Computed values

trigonal Mg3Pd4Ga2 (#164), +2.4% equibiaxial strain in (0001) by DFT-r2SCAN → electronic density of states near the Fermi level (within about 0.2 eV) 0.345 states/eV per atom, direction-averaged in-plane stress σip (positive for tension) 4.968 GPa
monoclinic FeAg2CuO4 (#10), shear strain of +2.25% between the [010] and [001] directions by DFT-r2SCAN → electronic density of states near the Fermi level (within about 0.2 eV) 0.190 states/eV per atom, DOS spin polarization near EF -21.72 %, highest spin magnetic moment among all atomic sites 1.741 μ_B
orthorhombic MnFe2Sn3 (#65) by TM (remark: doubtful) → electronic density of states near the Fermi level (within about 0.2 eV) 0.699 states/eV per atom, DOS spin polarization near EF -18.30 %, highest spin magnetic moment among all atomic sites 3.155 μ_B
monoclinic Ta5Al (#12) by r2SCAN+SOC → electronic density of states near the Fermi level (within about 0.2 eV) 0.775 states/eV per atom
CsCl-type LaAs by MS0 → electronic density of states near the Fermi level (within about 0.2 eV) 0.319 states/eV per atom, Fermi velocity averaged over the Fermi surface 4.169 10⁵ m/s
FeCoPBr (Pmm2) by r2SCAN+rVV10 → electronic density of states near the Fermi level (within about 0.2 eV) 0.639 states/eV per atom, Fermi velocity averaged over the Fermi surface 2.409 10⁵ m/s
tetragonal FeIr8 (#139), +3% equibiaxial strain in (001) by DFT-PBEsol → electronic density of states near the Fermi level (within about 0.2 eV) 0.994 states/eV per atom, DOS spin polarization near EF 13.54 %, highest spin magnetic moment among all atomic sites 2.351 μ_B, strain-induced change in total energy 43.55 meV per atom, direction-averaged in-plane stress σip (positive for tension) 15.92 GPa
orthorhombic Hf5Pb (#65), in the Nb5Pb lattice by DFT-r2SCAN → electronic density of states near the Fermi level (within about 0.2 eV) 1.161 states/eV per atom